Calculated properties

According to r²SCAN+rVV10, potassium tetrabromogallate (No. 161) has a hole eff. mass (ab plane) of 13 m0 and a hole effective mass along [001] of 9.0 m0.
At the r²SCAN+rVV10 level, RbThSe2F (P21/m) shows a hole effective mass along the b axis of 2.8 m0, a mh at 14° to [001] of 5.7 m0 and a hole mass 14° off the bc-plane normal of 8.4 m0.
According to r²SCAN+U, YCoTeO6 (No. 163) has a hole eff. mass (ab plane) of 7.7 m0 and a hole effective mass along [001] of 3.9 m0.
According to r²SCAN+U, KMnP3O9 (No. 146) has a hole eff. mass (ab plane) of 49 m0 and a hole effective mass along [001] of 17 m0.
At the r²SCAN+rVV10 level, KMnSe2 (No. 2) shows a hole effective mass at 16° from the a axis of 0.91 m0, a m*h (11° off [111]) of 2.2 m0 and a m*h (7° off [01−1]) of 17 m0.
At the r²SCAN+U level, NaCrF6 (No. 2) shows a hole effective mass at 7° from the a axis of 8.3 m0 and a mh* (20° from b*) of 14 m0.
According to r2SCAN, Rb3(B12H12)I (No. 166) has a hole eff. mass (ab plane) of 2.6 m0 and a hole effective mass along [001] of 2.8 m0.
At the r2SCAN level, BaRhF5 (No. 15) shows a hole effective mass along [001] of 4.4 m0, a hole effective mass perpendicular to the bc plane of 31 m0 and a hole effective mass along the b axis of 43 m0.
According to r2SCAN, In2SiF6 (No. 164) has a hole eff. mass (ab plane) of 2.2 m0 and a hole effective mass along [001] of 6.3 m0.
According to r2SCAN, sodium zinc trihydroxide (No. 106) has a hole effective mass along [001] of 17 m0.
According to r2SCAN, potassium bismuth double tungstate (No. 15) has a hole effective mass along the b axis of 0.75 m0, a mh at 3° to [001] of 0.97 m0 and a hole mass 3° off the bc-plane normal of 4.8 m0.
At the r2SCAN level, Li6Hf2ZrN6 (No. 162) shows a hole eff. mass (ab plane) of 0.44 m0 and a hole effective mass along [001] of 3.2 m0.
According to r2SCAN, alpha-BaZn2P2 has a mh* (∥ a) of 0.27 m0, a hole effective mass along [001] of 0.76 m0 and a hole effective mass along the b axis of 0.95 m0.
According to r2SCAN, NaLa(SO4)2·H2O (No. 152) has a hole eff. mass (ab plane) of 8.5 m0.
At the r²SCAN+rVV10 level, DySI (No. 59) shows a hole effective mass along [001] of 0.77 m0, a mh* (∥ a) of 0.88 m0 and a hole effective mass along the b axis of 1.3 m0.
At the r²SCAN+rVV10 level, CsMgSbCl6 (P312) shows a hole eff. mass (ab plane) of 24 m0 and a hole effective mass along [001] of 38 m0.